DFT results

In2F3(1 1 0) surface (space group C2/m), film thickness 8.2 Å
functional: MGGAC
theoretical band gap: 2.07 eV

Hf3S4Te2 (space group C2/m)
functional: HSE06+D3(BJ)
theoretical band gap: 0.00 eV